Calculated properties

| Formula | Space group | Theory | Result |
|---|---|---|---|
| Cs₂KFeOF₅ | I4mm, no. 107 | DFT-HSE06 | calculated least direct gap 3.66 eV |
| C₂₀H₂₂B₂N₂O₁₄ | P1̄, no. 2 | r2SCAN+rVV10 | bulk over shear modulus 2.33; longitudinal sound speed 4.61 km/s; transverse sound speed 2.41 km/s; mean sound speed 2.69 km/s; Debye temperature 390 K; minimum lattice thermal conductivity 1.2 W/(m K) |
| Ag₅Bi₂F₁₂ | C2/m, no. 12 | DFT-HSE06 | calculated band gap 1.38 eV |
| Y₃MgAu₂ | P4/mmm, no. 123 | DFT-r2SCAN | resistivity times mean free path along worst axis 14.6 ×10⁻¹⁶ Ω m² |
| Ti3Au2Al | P4/mmm | DFT-r2SCAN | calculated band gap 0.00 eV |
| SrCuMg(PO₄)₂ | P1̄, no. 2 | r2SCAN+U | formation energy -2.66 eV/atom |
| Rb₂USi₄O₁₂ | P1̄, no. 2 | r2SCAN shifted to the HSE06 gap | refractive index at 589 nm (at 52° from b) 1.59; refractive index at 589 nm (at 7° from c) 1.59; refractive index at 589 nm (at 35° from a) 1.65 |
| BaRhPdGe2 | I-4m2 | DFT-r2SCAN | volume 22.0 Å³/atom |
| Ba₂LaMnSe₅ | Cmc2₁, no. 36 | r2SCAN+rVV10 | electron mass (along b) 3.4 m_e; electron mass (along c) 4.5 m_e; electron mass (along a) 5.4 m_e |
| K₂CuSb | Cmcm, no. 63 | DFT-HSE06 | calculated least direct gap 1.97 eV; calculated band gap with spin-orbit coupling 1.75 eV; calculated least direct gap with spin-orbit coupling 1.96 eV |
| Ag₂NiSnF₈ | P2/m, no. 10 | DFT-HSE06 | sizes of the largest moments within atomic spheres (Ni) 1.73 μB |
| Pr₃NS₃ | Pnma, no. 62 | DFT-r2SCAN | electrons per atom (filled shells, Pr 5d) 1.7; band centre from the valence band top (filled shells, Pr 5d) -2.76 eV; electrons per atom (filled shells, N 2p) 4.0; band centre from the valence band top (filled shells, N 2p) -0.96 eV; electrons per atom (filled shells, S 3p) 4.8; band centre from the valence band top (filled shells, S 3p) -2.07 eV |